Compound	Symmetry	System	Method	Result
L1₂-ordered AgPt3	-	uniaxial strain ε = -1% along [110]	DFT-r2SCAN	mean Fermi velocity 4.375 10⁵ m/s; energy relative to the unstrained cell 0.918 meV/atom; uniaxial stress, positive in tension -1.932 GPa
CuIr2Ta	I4/mmm	-	DFT (LDA)	formation energy -0.4 eV/atom
Cd7MgSSe7	P3m1	-	DFT-r2SCAN	lattice constant a 4.303 Å; lattice constant c 28.04 Å; density 5.157 g/cm³; mean distance to the nearest neighbour 2.618 Å
CoHf2N	Cmcm	uniaxial strain ε = -0.8% along [010]	DFT-r2SCAN	lattice constant a 3.135 Å; lattice constant b 15.66 Å; lattice constant c 4.477 Å; density 12.99 g/cm³; mean distance to the nearest neighbour 2.313 Å; shortest distance from Co to its first shell of neighbours 2.492 Å
ClCsF6	R-3m	uniaxial strain ε = +2% along [11-20]	DFT-r2SCAN	calculated smallest direct gap 3.624 eV
NaSe	Immm	-	DFT-PBEsol	volume 25 Å³/atom
AlN2Sc	Cmmm	-	optPBE-vdW	volume 13 Å³/atom
KGeSb	P63mc	-	DFT-PBEsol	bulk modulus 28 GPa